Zr-Pd-Al compound ZrPd4Al3 in R-3m, (10-10) surface, 5.0-Å-thick slab by PET-OMat-S (machine-learned potential) => E_surf 1.3 J m-2
BaMgH4 (barium magnesium hydride) in Cmcm, (110) surface, 3.9-Å-thick slab by PET-OMAD-S (machine-learned potential) => E_surf 0.5 J m-2
Zr4AlC2Sb in P-6m2, (11-20) surface, 8.3-Å-thick slab by DFT (PBEsol) => E_surf 2.0 J m-2
Sr2RuH6 (strontium ruthenium hydride) in Fm-3m, (110) surface, 8.0-Å-thick slab by TM (remark: doubtful: it includes the strain energy of another functional's geometry) => E_surf 0.9 J m-2
PtPdIn in C2/m, (010) surface, 6.2 Å film by r2SCAN+SOC (remark: doubtful: it includes the strain energy of another functional's geometry) => E_surf 1.4 J m-2
Ti-Ta-W compound TiTaW2 in F-43m, (110) surface, 11.2-Å-thick slab by HSE12s+SOC (remark: doubtful: it includes the strain energy of another functional's geometry) => E_surf 2.9 J m-2
HfNb2N (hafnium niobium nitride) in P4/nmm, (101) surface, 9.3-Å-thick slab by optB88-vdW (remark: doubtful: it includes the strain energy of another functional's geometry) => E_surf 2.5 J m-2
MgLaAgIn in F-43m, (110) surface, 5.1 Å film by DFT (PBEsol) => E_surf 0.9 J m-2